compound, space group, case, method, remark, result
SnSr2F6, P-1, -, "PET-MAD corrected by r²SCAN+rVV10, by classical dynamics", -, activation energy of fluorine self-diffusion in the defect-free crystal from molecular dynamics with a DFT-corrected interatomic potential 0.30 eV; log Dtr (or upper bound) for F in the ideal lattice from DFT-corrected MLIP MD at T = 800 K -5.30 cm²/s; log F-ion conductivity (or upper bound) of the defect-free crystal at 800 K 0.05 log₁₀ of S/cm
Pb2Sr3Tl2F12, C2/m, "element: F, temperature: 800, vacancies: 0", "PET-MAD corrected by r²SCAN, by classical dynamics", the mean slope of a curved Arrhenius plot, activation energy of fluorine self-diffusion in the defect-free crystal from molecular dynamics with a DFT-corrected interatomic potential 0.72 eV